DFT results

compound  space group  system  method  remark  theoretical bandgap energy [eV]
IrBe₄Cd₃Sn₈P₁₆  I-4  -  HSE06  -  0.47
CH₅PO₃N₂  P-1  -  HSE06+D3  -  5.93
CuCd₂GaSe₄  I-42m  -  HSE06  -  1.36
Rb₁₆MnFe₁₅F₄₈  Fmmm  -  HSE06  -  4.00
pyrite-type cadmium peroxide  -  -  HSE06 with spin-orbit coupling  -  3.15
RhGa₁₅Bi₈P₈  C2  -  HSE06  without spin-orbit coupling  0.08
Nd₂Mo₄O₁₅  P-1  -  HSE06  4f levels left out  3.98
TlIn7Sb24S48  Cm  -  HSE06+D3  -  1.89
cubic perovskite cesium calcium chloride  Pm-3m  -  HSE06  -  6.85
CaPdTeO₆  P-31c  -  r²SCAN  -  2.24
LaV₃O₉  P2₁/m  -  r²SCAN  -  2.93
LaBi₃S₆  P2₁/m  -  r²SCAN  -  1.65
YSc₂S₄  Cmcm  -  r²SCAN  -  0.00
PbMgF₆  R-3  -  HSE06  -  5.43
AgAl5S8  F-43m  -  G0W0 with spin-orbit coupling  -  2.86
Ag11CuAl12Se12S12  P1  -  HSEsol  -  2.58
Fe₃Pt₄Ag  P4/mmm  -  r²SCAN  -  0.00
SiBr₂F₂  C2/c  -  r2SCAN+rVV10  -  5.48
Yb₃Ga₅O₁₂ garnet  -  -  HSE06  -  4.83
pyrite-type GeN₂  -  -  HSE06  -  3.86
NaErP₂S₆  P-1  -  HSE06  4f levels left out  3.54
Zn₁₅RhO₁₆  Cm  -  HSE06  -  1.90
MgHg₂CdTe₄  I-42m  -  r2SCAN+rVV10  -  0.70
PrZnSbO  P4/nmm  -  HSE06  4f levels left out  0.78
LiCuO  I4/mmm  -  TASK  -  1.95
KAg7Cd4Si4S16  P1  -  r2SCANh  -  2.24
Ti₂₆In₂₆N₁₃Cl  R3  nonmagnetic calculation  r²SCAN  -  0.00
Ba₈Pt₈CrTe₇O₄₈  P312  nonmagnetic calculation  r2SCANh  -  1.56
CsSnIO₆  P312  -  HSE06  -  4.28
Ba3Ge2B6O16  P-1  -  DD-r2SCANH with spin-orbit coupling  -  8.24
K₂Zn₂O₃  P2₁/c  -  an optimally tuned hybrid with spin-orbit coupling  -  4.12
PrPdAl  P-62m  -  r²SCAN  4f levels left out  0.00